DFT (r2SCAN) run on monoclinic GaAlInB2N5 (#8), -2.4% (001) biaxial strain finished: energy difference ΔE with respect to the unstrained lattice = 15.15 meV per atom, average in-plane stress (tensile positive) = -11.09 GPa